vdW-DF gives intermetallic Sc3MnCu2Pb3 (Amm2) a density of states within about 0.4 eV of the Fermi level of 0.595 states/eV per atom, a spin polarisation near the Fermi level of -39.61 % and a largest spin moment on one atom of 3.747 μB.
HSE06 gives an In_Ga center in L12 Fe3Ga (1/8 substitution) a density of states within about 0.4 eV of the Fermi level of 0.472 states/eV per atom, a spin polarisation near the Fermi level of -40.21 %, a net spin moment of the cell of 68.87 μB and a largest spin moment on one atom of 3.086 μB.
r2SCAN gives a Pb_Sb center in Sc4SbS3 (P63/mmc) (1/6 substitution) a density of states within about 0.4 eV of the Fermi level of 0.510 states/eV per atom.
PET-OMat-S (machine-learned potential) gives CoPS (P21/c) a bulk modulus of 143 GPa.
AM05 predicts that the tantalum vanadium iron phosphide TaVFe2P2 (Pmn21) has a density of states within about 0.4 eV of the Fermi level of 0.641 states/eV per atom.
HSE06 gives Rb2K2CdP2 (R-3m) a calculated widest gap near the Fermi level of 1.360 eV and a calculated gap between filled and empty levels of 1.360 eV.
HISS gives intermetallic BaMg5Pt2(010) surface (Immm) (12.2 Å thin film) a density of states within about 0.2 eV of the Fermi level of 0.465 states/eV per atom.
rev-vdW-DF2 gives an atomically thin sheet of niobium tungsten sulfide NbW3S8 (Pm) (thickness 1 layer) (remark: doubtful: it includes the strain energy of another functional's geometry) an energy of formation of -1.0 eV per atom.
TASK predicts that a (110) slab of tantalum iridium aluminum antimonide Ta2Ir2AlSb (I-42d) (8.6 Å thin film) has a work function of 4.0 eV.
LDA predicts that As substituting for S (next to 2 Ac, 3 Na and 1 Y) in Na2AcYS4 (P2/m) (1 in 16) (remark: doubtful: differences from other cells or methods may come from unequal k-meshes, smearings or other settings) has a largest spin moment on one atom of 0.296 μB.
PET-MAD-S 1.6 (machine-learned potential) gives Hf2TiIr2PdZnIn2 (Amm2) a shear modulus (Hill average) of 67.23 GPa, a Young's modulus (Hill average) of 174.7 GPa, a highest zone-centre vibration of the computed cell of 245.3 cm⁻¹, an energy of mixing from Ti3Ir2PdZnIn2 and Hf3Ir2PdZnIn2 in the Amm2 structure of 5.786 meV/atom, a Poisson's ratio (Hill average) of 0.299 and a longitudinal speed of sound in a polycrystal of 4.314 km/s.
LDA predicts that TiS (P63/mmc) has a density of states within about 0.4 eV of the Fermi level of 0.646 states/eV per atom.
PBEsol predicts that Ni substituting for Pt (next to 2 Pt, 4 Si, 4 Ti and 2 Zr) in ZrTiPt2Si2 (Pmc21) (1 in 8) has a substitution energy of 0.6 eV.
HSE06 gives a V_Al[0] center (10-fold site) in intermetallic Ir2CuAl4 (R-3m) (supercell of 49 atoms) a density of states within about 0.4 eV of the Fermi level of 0.188 states/eV per atom.
PET-OMAD-S (machine-learned potential) gives intermetallic MgHf12In3 (P4/mmm) a shear modulus (Hill average) of 40.09 GPa, a Young's modulus (Hill average) of 105.0 GPa, an elastic constant C11 of 119.4 GPa, an elastic constant C12 of 78.54 GPa, an elastic constant C13 of 78.21 GPa and an elastic constant C33 of 120.0 GPa.
PET-OMat-S (machine-learned potential) predicts that a P_In[0] center (4-fold site) in In2Al2N3P (P3m1) (32-site supercell, all Δμ = 0 relative to the elemental phases) has a defect formation energy of -1.5 eV.